Calculated properties

[r2SCAN meta-GGA] SrCaPt2Ge2Si4 in Amm2, #38: mean Sr–neighbor distance (17 nearest neighbors) = 3.329 Å